Computed values

rhombohedral BiI3 by r2SCAN meta-GGA → theoretical band gap 2.81 eV [measured: band gap 1.7 eV]
rutile MgF2 in P42/mnm by optB86b-vdW → theoretical band gap 7.03 eV [measured: band gap 12.2 eV]